DFT results

PBE+D3(BJ) gives an atomically thin sheet of Ga1 In1 S1 Se1 (180°-twisted bilayer with Se in the hollow position) an E_vac − E_CBM of 4.67 eV. r2SCAN+rVV10 predicts that an atomically thin sheet of InSe (indium(II) selenide) has an E_vac − E_CBM of 4.21 eV. PBE+D3(BJ) predicts that an atomically thin sheet of Bi2 Se1 Te2 (bilayer, 180° twist, Te on top of Te) has an E_vac − E_CBM of 4.47 eV. rev-vdW-DF2 predicts that an atomically thin sheet of MoTe2 (molybdenum(IV) telluride) (bilayer, parallel stacking, Te over Te) has an E_vac − E_CBM of 4.01 eV. LAK gives an atomically thin sheet of GaSe (gallium monoselenide) (parallel-stacked bilayer, Se on top of Ga) an E_vac − E_CBM of 3.38 eV. HSE06 hybrid DFT gives an atomically thin sheet of PbSe (lead monoselenide) (bilayer, 0° twist, Pb at the hollow site) (remark: doubtful) an E_vac − E_CBM of 5.73 eV. HSE06@PBE predicts that an atomically thin sheet of Ga1 In1 Se1 Te1 (parallel-stacked bilayer, Se on top of Ga) (remark: doubtful) has an E_vac − E_CBM of 3.49 eV. rVV10 gives a sheet of InGaS2 (two layers, turned 180°, S over In) (remark: doubtful) an E_vac − E_CBM of 5.05 eV. rev-vdW-DF2 gives a sheet of PbCl2 (two layers, parallel, Cl over a deeper Cl) an E_vac − E_CBM of 4.56 eV. DFT-LDA predicts that an atomically thin sheet of PtSe2 (platinum(IV) selenide) (parallel-stacked bilayer, Se on top of Pt) has an E_vac − E_CBM of 4.69 eV. PBE+D3(BJ) gives an atomically thin sheet of PtS2 (platinum disulphide) (bilayer, parallel stacking, S over S) an E_vac − E_CBM of 4.65 eV. PBEsol0 predicts that an atomically thin sheet of WS2 (tungsten(IV) sulfide) has an E_vac − E_CBM of 3.47 eV. PBE+D3(BJ) gives a sheet of Sb2SeTe2 (two layers, turned 180°, Te over Se) (remark: doubtful) an E_vac − E_CBM of 4.98 eV. rev-vdW-DF2 predicts that a sheet of GeBi2Te4 (two layers, parallel, Te over Bi) has an E_vac − E_CBM of 4.38 eV. HSE06@PBE predicts that an atomically thin sheet of SnSe2 (stannic selenide) (two stacked monolayers, same orientation, selenium above deeper-lying selenium) has an E_vac − E_CBM of 5.12 eV. PBE+D3(BJ) gives an atomically thin sheet of S1 Se1 Sn1 (parallel-stacked bilayer, S on top of Se) (remark: doubtful) an E_vac − E_CBM of 5.04 eV. PBE+D3(BJ) gives a sheet of SnS2 (two layers, turned 180°, S over a deeper S) an E_vac − E_CBM of 5.26 eV. PBEsol+D3(BJ) gives an atomically thin sheet of As1 Sb1 Se2 Te1 (remark: doubtful) an E_vac − E_CBM of 4.73 eV. DFT (PBE) predicts that a sheet of NiBr2 (two layers, parallel, Br over a deeper Br) has an E_vac − E_CBM of 5.18 eV. PBE+D3(BJ) gives a sheet of InS (two layers, parallel, S over S) an E_vac − E_CBM of 4.63 eV. HSE06@PBE gives an atomically thin sheet of As1 Cd2 I1 (180°-twisted bilayer with I in the hollow position) (remark: doubtful) an E_vac − E_CBM of 3.84 eV. PBE+D3(BJ) predicts that an atomically thin sheet of VS2 (vanadium(IV) sulfide) has an E_vac − E_CBM of 5.90 eV. r2SCAN+rVV10 gives an atomically thin sheet of Se1 Te1 W1 (180°-twisted bilayer with Se in the hollow position) (remark: doubtful) an E_vac − E_CBM of 3.38 eV. PBE+D3(BJ) predicts that an atomically thin sheet of Ga2 Se1 Te1 (180°-twisted bilayer, Se-on-Ga stacking) (remark: doubtful) has an E_vac − E_CBM of 3.86 eV. HSE06@PBE predicts that an atomically thin sheet of Ga2 S1 Se1 (180°-twisted bilayer, S-on-Se stacking) (remark: doubtful) has an E_vac − E_CBM of 3.34 eV. PBE+D3(BJ) gives an atomically thin sheet of Ga1 S1 Sb1 Se2 (parallel-stacked bilayer, Se on top of S) (remark: doubtful) an E_vac − E_CBM of 4.85 eV. HSE06@PBE gives an atomically thin sheet of Bi2 Se2 Te1 (bilayer, parallel stacking, Se over Se) an E_vac − E_CBM of 4.51 eV. r2SCAN+rVV10 gives a sheet of ScSbSeTe2 (remark: doubtful) an E_vac − E_CBM of 4.78 eV. HSE06@PBE predicts that an atomically thin sheet of Br1 Hf2 I1 N2 (remark: doubtful) has an E_vac − E_CBM of 3.86 eV. HSE06 hybrid DFT gives a sheet of BiSbTe3 (remark: doubtful) an E_vac − E_CBM of 4.15 eV. DFT-LDA gives an atomically thin sheet of PbI2 (plumbous iodide) (bilayer, parallel stacking, I over I) an E_vac − E_CBM of 4.03 eV. PBEsol+D3 gives an atomically thin sheet of InTe (indium(II) telluride) (180°-twisted bilayer with Te in the hollow position) an E_vac − E_CBM of 4.16 eV.